C16H17ClO6 (C2, monoclinic) by HSE => computed least direct gap 4.92 eV, computed band gap with spin-orbit coupling 4.89 eV